compound	symmetry	theory	result	observed
NbSeCl3	P2/c	r2SCAN+rVV10	crystal density 3.73 g/cm^3; decomposition energy (negative if stable) -6 meV per atom; cohesive energy 4.08 eV atom⁻¹	-
C14 SrMg2	-	r²SCAN	crystal density 2.41 g/cm^3; decomposition energy (negative if stable) -39 meV per atom; cohesive energy 1.85 eV atom⁻¹; density of states at the Fermi level 0.67 per eV per atom	-
HfPtZn2	Cmcm	r²SCAN	crystal density 12.94 g/cm^3; decomposition energy (negative if stable) 18 meV per atom; cohesive energy 4.42 eV atom⁻¹; density of states at the Fermi level 0.28 per eV per atom	-
Ba16O15Te	Im-3m	r2SCAN0	crystal density 5.93 g/cm^3; decomposition energy (negative if stable) 111 meV per atom	-
Cu2ZnSiS4	Pc	r²SCAN	crystal density 4.04 g/cm^3; decomposition energy (negative if stable) -17 meV per atom; cohesive energy 3.89 eV atom⁻¹	Cu2ZnSiS4 (orthorhombic, Pmn21): density 3.94 g/cm³
LiCuIn2Te4	I-4	r²SCAN	crystal density 5.31 g/cm^3; decomposition energy (negative if stable) 6 meV per atom; cohesive energy 2.99 eV atom⁻¹	-
La3Tb	I4/mmm	r²SCAN	crystal density 6.65 g/cm^3; density of states at the Fermi level 1.68 per eV per atom	-
Sr7ZrSi6O21	R-3	r²SCAN	crystal density 3.95 g/cm^3; decomposition energy (negative if stable) 24 meV per atom; cohesive energy 6.32 eV atom⁻¹	-
beta-BaZr(PO4)2	-	r2SCAN+rVV10	crystal density 3.88 g/cm^3; decomposition energy (negative if stable) 9 meV per atom; cohesive energy 6.26 eV atom⁻¹	-
A15 V3Co	-	r²SCAN	crystal density 7.15 g/cm^3; decomposition energy (negative if stable) -52 meV per atom; cohesive energy 4.85 eV atom⁻¹; density of states at the Fermi level 0.50 per eV per atom	-
SrNi3	P63/mmc	r²SCAN	crystal density 6.07 g/cm^3; decomposition energy (negative if stable) 26 meV per atom; cohesive energy 3.94 eV atom⁻¹; density of states at the Fermi level 0.87 per eV per atom	-
Ho2CuSi4O12	P-1	r²SCAN	crystal density 5.03 g/cm^3; decomposition energy (negative if stable) 8 meV per atom	-